Simulation summary

Crystal & Case & Method & Remark & Zinc-67 quadrupolar coupling C_Q [MHz] & Asymmetry parameter of the nuclear quadrupole interaction \\
\hline
InGaZnO4 in the amorphous state & Zn atom (bonded to 4 O; 3.92 Å from the defect) at an O vacancy (charge 0; the missing O was bonded to 1 In and 3 Ga; nearest metals Ga at 1.8 Å, Ga at 2.3 Å, Ga at 2.3 Å, In at 2.4 Å and Ga at 3.6 Å) & r2SCAN & such values missed their lab check; a learned potential made the glass; it may ionize in a larger cell & 45.3 & 0.30 \\